Simulation summary

Compound; Case; Method; Remark; Br 3d5/2 binding energy (referenced to the vacuum level of the adsorbate-free surface, calibrated to one measured line) [eV]
amorphous Al2O3 with 7.2 OH groups/nm²; Br atom (bonded to Al of the surface) of reacted SiBr4 (split into Br3HOSi (with OH from the slab, with no bond to the surface) and Br (on Al)), surface coverage 0.90 nm⁻²; r2SCAN ΔSCF on r2SCAN+rVV10 geometries; "its lab check passed, but had no case like this; one small patch, and a learned potential made the glass; the surface is metastable, as it has a lower form; other products may be lower"; 73.91